Computed values

Calculations on tetragonal CdMg2Cu3As4 in P-42m (with the lattice vectors of Cu3Mg2CdP4) with PBEsol yield a mean distance to the nearest neighbour of 2.405 Å and a mean distance from the As site to its 6 nearest neighbours of 2.467 Å.

Calculations on Al4Sb3Bi in Cm (on the lattice of Ga4Sb3Bi) with PBEsol yield a mean distance to the nearest neighbour of 2.658 Å and a mean distance from the Al site to its 4 nearest neighbours of 2.669 Å.

Calculations on trigonal WSiC2 in P3m1 (under +1.5% shear between [1-100] and [0001]) with PBEsol yield a mean distance to the nearest neighbour of 1.933 Å, a shortest distance from Si to its first shell of neighbours of 1.884 Å and a longest distance from Si to its first shell of neighbours of 1.928 Å.

Calculations on a 2D slab of PbMgO2 (biaxially strained in plane by +2%) with PBEsol yield a mean distance to the nearest neighbour of 2.160 Å, a height between the outermost atoms of 10.52 Å, a shortest distance from O to its first shell of neighbours of 2.025 Å and a longest distance from O to its first shell of neighbours of 2.336 Å.

With r2SCAN, we obtain for monoclinic ordered Sn0.125Si0.375Ge0.5 in Cm (under biaxial strain of +1.5% in the (100) plane, other dimensions fixed) a mean distance to the nearest neighbour of 2.451 Å, a shortest distance from Ge to its first shell of neighbours of 2.420 Å and a longest distance from Ge to its first shell of neighbours of 2.610 Å.

Calculations on monoclinic ordered NiGe0.25Si0.75 in Pm (under +3.6% shear between [001] and [100]) with PBEsol yield a mean distance to the nearest neighbour of 2.280 Å, a shortest distance from Ni to its first shell of neighbours of 2.240 Å and a longest distance from Ni to its first shell of neighbours of 2.745 Å.

With PBEsol, we obtain for cubic WFe7 in Im-3m (under +1.5% shear between [110] and [001]) a mean distance to the nearest neighbour of 2.453 Å, a shortest distance from W to its first shell of neighbours of 2.453 Å and a longest distance from W to its first shell of neighbours of 2.488 Å.

Calculations on a 2D slab of molybdenum diselenide (MoSe2) (biaxially strained in plane by +2%) with r2SCAN yield a mean distance to the nearest neighbour of 2.548 Å, a height between the outermost atoms of 3.267 Å, a shortest distance from Se to its first shell of neighbours of 2.548 Å and a longest distance from Se to its first shell of neighbours of 2.548 Å.

Calculations on a 2D slab of ordered GeS0.5Se0.5 with rev-vdW-DF2 yield a mean distance to the nearest neighbour of 2.482 Å, a height between the outermost atoms of 7.813 Å, a lattice constant a of 3.801 Å, a lattice constant b of 4.347 Å and a mean distance from the Ge site to its 3 nearest neighbours of 2.533 Å.

Calculations on Ag2Ga2Se3Te in P3m1 (on the lattice of In2Ga2Se3Te) with PBE+D3(BJ) yield a mean distance to the nearest neighbour of 2.565 Å and a mean distance from the Ag site to its 4 nearest neighbours of 2.606 Å.

With r2SCAN, we obtain for cubic TiGeO4 in F-43m (P = 4.5 GPa) (remark: doubtful: two programs disagree under PBEsol) a mean distance to the nearest neighbour of 1.723 Å.

With LDA, we obtain for a 2D slab of Ga2Se2Te a mean distance to the nearest neighbour of 2.577 Å, a height between the outermost atoms of 6.320 Å, a lattice constant a of 3.679 Å and a mean distance from the Ga site to its 6 nearest neighbours of 2.654 Å.

Calculations on rhombohedral AlGa2InO6 in R3 (under +3.38% shear between [0001] and [11-20]) with r2SCAN yield a mean distance to the nearest neighbour of 1.929 Å, a shortest distance from Al to its first shell of neighbours of 1.901 Å and a longest distance from Al to its first shell of neighbours of 1.973 Å.

With rev-vdW-DF2, we obtain for trigonal Mn2Sb2Te5 in P-3m1 (under +3% shear between [1-100] and [0001]) a mean distance to the nearest neighbour of 2.898 Å, a shortest distance from Mn to its first shell of neighbours of 2.834 Å and a longest distance from Mn to its first shell of neighbours of 2.926 Å.

With PBEsol, we obtain for cubic Pd2MnGe in Fm-3m (with the lattice vectors of MnCo2Ge) a mean distance to the nearest neighbour of 2.448 Å and a mean distance from the Pd site to its 8 nearest neighbours of 2.448 Å.

Calculations on zinc-blende CdS in F-43m (+3% biaxial strain in the (111) plane, other dimensions held) with PBE yield a mean distance to the nearest neighbour of 2.605 Å, a shortest distance from S to its first shell of neighbours of 2.605 Å and a longest distance from S to its first shell of neighbours of 2.628 Å.

Calculations on tetragonal scandium niobate (ScNbO4) in P-4m2 (with the lattice vectors of YNbO4) with r2SCAN yield a mean distance to the nearest neighbour of 2.024 Å and a mean distance from the Sc site to its 4 nearest neighbours of 2.070 Å.

With PBEsol, we obtain for Ni3Si in Pm-3m (+3.6% biaxial strain in the (111) plane, other dimensions held) a mean distance to the nearest neighbour of 2.477 Å, a shortest distance from Ni to its first shell of neighbours of 2.477 Å and a longest distance from Ni to its first shell of neighbours of 2.535 Å.

With r2SCAN, we obtain for chalcopyrite-type zinc germanium phosphide (under biaxial strain of -3% in the (001) plane, other dimensions fixed) a mean distance to the nearest neighbour of 2.295 Å, a shortest distance from P to its first shell of neighbours of 2.292 Å and a longest distance from P to its first shell of neighbours of 2.304 Å.

Calculations on galena (lead sulfide) (uniaxial strain ∥ [110]: +3%, transverse dimensions constant) with PBEsol yield a mean distance to the nearest neighbour of 2.950 Å, a shortest distance from Pb to its first shell of neighbours of 2.950 Å and a longest distance from Pb to its first shell of neighbours of 2.995 Å.

With PBEsol, we obtain for tetragonal NiLi2H4 in I4/mmm (with the lattice vectors of Li2PdH4) a mean distance to the nearest neighbour of 1.713 Å and a mean distance from the Ni site to its 4 nearest neighbours of 1.521 Å.

Calculations on Mn3FeSi4 in R3 (+4.5% shear strain between [0001] and [11-20]) with LDA yield a mean distance to the nearest neighbour of 2.243 Å, a shortest distance from Mn to its first shell of neighbours of 2.231 Å and a longest distance from Mn to its first shell of neighbours of 2.781 Å.

With PBE+D3(BJ), we obtain for trigonal ordered Hf0.5Ti0.5Se2 in P-3m1 (with the lattice vectors of HfTiS4) a mean distance to the nearest neighbour of 2.568 Å and a mean distance from the Se site to its 3 nearest neighbours of 2.568 Å.

Calculations on a 2D slab of VTeSe with LDA yield a mean distance to the nearest neighbour of 2.511 Å, a height between the outermost atoms of 3.287 Å, a lattice constant a of 3.366 Å and a mean distance from the V site to its 6 nearest neighbours of 2.549 Å.

With PBE, we obtain for CuAu-ordered GaP0.5As0.5 (under biaxial strain of +2% in the (100) plane, other dimensions fixed) a mean distance to the nearest neighbour of 2.449 Å, a shortest distance from As to its first shell of neighbours of 2.490 Å and a longest distance from As to its first shell of neighbours of 2.507 Å.

With PBEsol, we obtain for Al6P3AsSb2 in Pm (on the lattice of Ga6P3AsSb2) a mean distance to the nearest neighbour of 2.417 Å and a mean distance from the Al site to its 4 nearest neighbours of 2.474 Å.

Calculations on a 2D slab of Bi2SeTe2 with PBEsol yield a mean distance to the nearest neighbour of 3.037 Å, a height between the outermost atoms of 7.204 Å, a lattice constant a of 4.263 Å and a mean distance from the Bi site to its 6 nearest neighbours of 3.050 Å.

Calculations on orthorhombic Au3La2Sb in Pmm2 (under biaxial strain of +1% in the (001) plane, other dimensions fixed) with PBE yield a mean distance to the nearest neighbour of 2.952 Å, a shortest distance from Sb to its first shell of neighbours of 2.764 Å and a longest distance from Sb to its first shell of neighbours of 2.795 Å.

With r2SCAN, we obtain for monoclinic ordered Mg0.5Zn0.5O in C2/m (uniaxial strain ∥ [010]: +3%, transverse dimensions constant) a mean distance to the nearest neighbour of 2.113 Å, a shortest distance from Zn to its first shell of neighbours of 2.116 Å and a longest distance from Zn to its first shell of neighbours of 2.167 Å.

Calculations on a 2D slab of ordered In0.5Ga0.5S (with the lattice vectors of InGaSe2) with PBE yield a mean distance to the nearest neighbour of 2.510 Å, a height between the outermost atoms of 4.771 Å and a mean distance from the S site to its 3 nearest neighbours of 2.510 Å.

With PBEsol, we obtain for tetragonal lead metastannate (PbSnO3) in P4mm (with the lattice vectors of PbTiO3) a mean distance to the nearest neighbour of 2.080 Å and a mean distance from the Sn site to its 5 nearest neighbours of 1.975 Å.

With PBEsol, we obtain for orthorhombic Mo2W in Fmmm (uniaxial strain ∥ [001]: +4.5%, transverse dimensions constant) a mean distance to the nearest neighbour of 2.718 Å, a shortest distance from Mo to its first shell of neighbours of 2.718 Å and a longest distance from Mo to its first shell of neighbours of 2.799 Å.